Calculated properties

crystal & symmetry & theory & result \\
\hline
Mg₅BeSb₂N₂ & #123 & HSE06 & computed least direct gap 0.67 eV \\
KNa₂BiCl₆ & #146 & HSEsol & computed least direct gap 5.11 eV; computed band gap with spin-orbit coupling 4.03 eV; density 2.97 g/cm³; energy above competing phases 7 meV/atom \\
NaCaSb & #216 & HSE06 & computed least direct gap 2.48 eV \\
LiBaVO4 & Cc & HSE06 & computed least direct gap 5.65 eV \\
3R-MoS₂ & #160 & HSE06 & computed least direct gap 2.14 eV \\
BaGe₂P₂ & #141 & HSE06 & computed least direct gap 1.12 eV \\
KAlO2 & I-42d & HSE06 & computed least direct gap 5.81 eV \\
Al(OH)₂F & #2 & rev-vdW-DF2 & computed least direct gap 5.61 eV \\
LiLu₂O₃(OH) & #160 & PBE0 & computed least direct gap 5.84 eV; density 7.70 g/cm³ \\
AgPbSeF & #129 & HSE06 & computed least direct gap 2.42 eV \\
CaB2O4 & I-4 & r²SCAN & computed least direct gap 7.55 eV \\
AsNS₂F₆ & #12 & rev-vdW-DF2 & computed least direct gap 2.44 eV \\